Simulation summary

According to r2SCAN meta-GGA, MgAg2Ga4 (Imm2) has a width of hyperbolic range of 0.00 eV and a mean interband ε2 from 800 to 2500 nm of 44.
At the r2SCAN meta-GGA level, intermetallic Y2ScIn2 (P4/mbm) shows a width of hyperbolic range of 0.00 eV and a mean interband ε2 from 800 to 2500 nm of 40.
According to r2SCAN meta-GGA, Y4P3Te (P63/mmc) has a width of hyperbolic range of 0.32 eV and a mean interband ε2 from 800 to 2500 nm of 13.
At the r2SCAN meta-GGA level, intermetallic SrCa8Rh2 (C2/m) shows a width of hyperbolic range of 0.00 eV and a mean interband ε2 from 800 to 2500 nm of 30.
At the r2SCAN meta-GGA level, intermetallic BaIn2Sn6 (Immm) shows a width of hyperbolic range of 0.00 eV and a mean interband ε2 from 800 to 2500 nm of 44.
According to r2SCAN meta-GGA, intermetallic Ca3RhIn3Sn2 (P-62m) has a width of hyperbolic range of 0.00 eV and a mean interband ε2 from 800 to 2500 nm of 22.
According to r2SCAN meta-GGA, intermetallic Mg4AuBi (Pmc21) has a width of hyperbolic range of 0.00 eV and a mean interband ε2 from 800 to 2500 nm of 33.
According to r2SCAN meta-GGA, intermetallic Sc4Pt2Ga (R-3m) has a width of hyperbolic range of 0.00 eV and a mean interband ε2 from 800 to 2500 nm of 34.
At the r2SCAN meta-GGA level, intermetallic Ba2RhIr3Sn4 (P-4m2) shows a width of hyperbolic range of 0.00 eV and a mean interband ε2 from 800 to 2500 nm of 39.
According to r2SCAN meta-GGA, intermetallic Sr2Pt3AgGa4 (P-4m2) has a width of hyperbolic range of 0.00 eV and a mean interband ε2 from 800 to 2500 nm of 44.
According to r2SCAN meta-GGA, Y2Pt3CuGa4 (P-4m2) has a width of hyperbolic range of 0.00 eV and a mean interband ε2 from 800 to 2500 nm of 46.
According to r2SCAN meta-GGA, intermetallic ScIr2Ga3 (Cmcm) has a width of hyperbolic range of 0.00 eV and a mean interband ε2 from 800 to 2500 nm of 31.
At the r2SCAN meta-GGA level, calcium rhodium silver antimonide (Ca2Rh4AgSb3) (P-4m2) shows a width of hyperbolic range of 0.00 eV and a mean interband ε2 from 800 to 2500 nm of 34.
According to r2SCAN meta-GGA, intermetallic YPd4CuZn2 (R-3m) has a width of hyperbolic range of 0.00 eV and a mean interband ε2 from 800 to 2500 nm of 33.
At the r2SCAN meta-GGA level, CaScZn2 (P4/mmm) shows a width of hyperbolic range of 0.00 eV and a mean interband ε2 from 800 to 2500 nm of 22.
At the r2SCAN meta-GGA level, Ti8Pd3Ag (P4/mmm) shows a width of hyperbolic range of 0.00 eV and a mean interband ε2 from 800 to 2500 nm of 37.
At the r2SCAN meta-GGA level, intermetallic La4RhPt (P21/m) shows a width of hyperbolic range of 0.00 eV and a mean interband ε2 from 800 to 2500 nm of 44.
At the r2SCAN meta-GGA level, intermetallic Mg5InSn6 (Immm) shows a width of hyperbolic range of 0.00 eV and a mean interband ε2 from 800 to 2500 nm of 47.
At the r2SCAN meta-GGA level, intermetallic La5Y2In (Fmm2) shows a width of hyperbolic range of 0.00 eV and a mean interband ε2 from 800 to 2500 nm of 52.
At the r2SCAN meta-GGA level, intermetallic CaRh2Zn3 (P6/mmm) shows a width of hyperbolic range of 0.00 eV and a mean interband ε2 from 800 to 2500 nm of 37.
According to r2SCAN meta-GGA, intermetallic HfNbAl2 (P4/mmm) has a width of hyperbolic range of 0.00 eV and a mean interband ε2 from 800 to 2500 nm of 33.
According to r2SCAN meta-GGA, Sc2ZnGa9 (P4/mmm) has a width of hyperbolic range of 0.00 eV and a mean interband ε2 from 800 to 2500 nm of 81.
According to r2SCAN meta-GGA, intermetallic Ca2LaAg3 (P4/mmm) has a width of hyperbolic range of 0.00 eV and a mean interband ε2 from 800 to 2500 nm of 29.
According to r²SCAN+rVV10, intermetallic In2SnBi (Pmmn) has a width of hyperbolic range of 0.00 eV and a mean interband ε2 from 800 to 2500 nm of 69.